First-principles data

Formula, Case, Functional, Remark, Apparent barrier (transition state vs. separated reactants) [eV], Activation energy from the adsorbed state [eV], "TS energy on the inhibited surface relative to that on the uninhibited surface, each at its best site [eV]", ΔEr for forming the adsorbed products from the non-interacting reactants [eV], Reaction energy from the separated reactants to the separated products [eV]
amorphous SiO₂ with 4.1 OH/nm², "reaction O-H* + MoO2Br2 → O-MoO2Br* + HBr at a full inhibitor layer of (dimethylamino)trimethylsilane (bound by SiMe3(NMe2) + H* → SiC3H9* + C2H7N; 2.8 per nm²), less one molecule per cell,, cell footprint 1.45 nm²", rev-vdW-DF2//r²SCAN+rVV10, not checked against measurements; one patch of a glass that a learned potential made; the slab has a lower form, 0.38, 0.86, 0.23, -0.07, 0.26